Compound  System  Theory  Remark  Spin-up areal resistance [fΩ m²]  Spin-down RA product [fΩ m²]
Co at the Σ11 (113)[1-10] symmetric tilt grain boundary in fcc Cu  substituting for Cu, 4.72 solute atoms per nm²  LDA + Landauer transport  the same calculation in r2SCAN missed its lab check on pure metals' clean boundaries; the solute hardly binds there; the solute's site lies off the boundary plane; the functionals differ widely on the added resistance; what a magnetic solute adds depends strongly on the functional; may not be converged  0.250  1.38
Σ33 (714)[11-2] symmetric tilt grain boundary in CsCl-type RuAl  -  LDA + Landauer transport  the same calculation in r2SCAN missed its lab check on pure metals' clean boundaries; its magnetic state is unsure  2.04  2.04